Computed values

| compound | case | functional | remark | result |
|---|---|---|---|---|
| post-reaction complex of the ligand exchange ZrHCl$_3$ + SiH$_4$ → ZrH$_2$Cl$_2$ + SiH$_3$Cl in the gas phase | singlet | ωB97X-D3(BJ) | - | Si-Cl internuclear distance for the bond formed in going from reactants to products 2.11 Å; silicon-chlorine bond order from Mayer analysis for the bond that the reaction forms 0.93 |
| the gas-phase oxidative addition Rh(CH2CHCH2)(CO) + SiH2Cl2 → Rh(CH2CHCH2)(SiH2Cl)Cl(CO) | - | ωB97X-D3(BJ) | an atom bridges the metal and another atom in the product | Si–Cl distance in the product (broken bond) 2.56 Å; product Mayer bond order for the broken silicon–chlorine bond 0.36; newly formed Rh–Si bond distance in the product 2.28 Å; Rh-Si Mayer BO (bond formed, product) 0.88; newly formed Rh–Cl bond distance in the product 2.35 Å; Rh-Cl Mayer BO (bond formed, product) 0.69 |
| transition state of the gas-phase ligand exchange BCl3 + Si(CH3)3(N(CH3)2) → BCl2N(CH3)2 + SiCl(CH3)3 | singlet path | ωB97X-D3(BJ) | - | length of the forming Si–Cl bond 2.29 Å; Mayer bond order of the forming Si-Cl bond 0.68 |
| vapor-phase conversion of SiCl$_2$(CH$_2$CH$_3$)$_2$ and Zn(C$_2$H$_5$)$_2$ into SiCl(CH$_2$CH$_3$)$_3$ and Zn(C$_2$H$_5$)Cl by exchange of ligands | - | ωB97X-D3(BJ) | - | length of the reacting Si–Cl bond in the first reactant 2.06 Å; Mayer bond index for the Si-Cl bond that reacts in the first reactant 1.15; q$_{Hirshfeld}$(Si) in the first reactant 0.37 e; length of the reacting Zn–C bond in the second reactant 1.96 Å; Mayer bond order of the reacting Zn-C bond in the second reactant 0.97; Hirshfeld charge of the zinc atom in the second reactant 0.48 e |